Task: estimate the DFT-r2SCAN result for CaGeSi3 (P63mc).
Answer: magnetic moment 0.00 μB/atom

Task: estimate the r²SCAN+U result for LiFeO$_5$S (Pnma, orthorhombic).
Answer: magnetic moment 0.00 μB/atom

Task: estimate the r²SCAN+rVV10 result for thallium hafnium fluoride (Tl$_2$HfF$_6$) (Fm$\bar{3}$m, cubic).
Answer: magnetic moment 0.00 μB/atom

Q: What does DFT-r2SCAN give for cesium magnesium chromium bromide (Cs$_4$MgCr$_3$Br$_{12}$) (Im$\bar{3}$, cubic)?
A: The magnetic moment is 0.60 μB/atom.

Q: What does DFT-HSE06 give for AlZnPSe (Pmc2$_1$, orthorhombic)?
A: The magnetic moment is 0.00 μB/atom.

Q: What does DFT-r2SCAN give for Rh4Be5 (P-31m)?
A: The magnetic moment is 0.00 μB/atom.

Task: estimate the DFT-PBE result for chromium tantalum oxide (Cr$_2$Ta$_4$O$_{13}$) (C2/m, monoclinic).
Answer: magnetic moment 0.32 μB/atom

Task: estimate the r²SCAN+rVV10 result for cesium niobium iodide (CsNbI$_3$) (P$\bar{6}$m2, hexagonal).
Answer: magnetic moment 0.00 μB/atom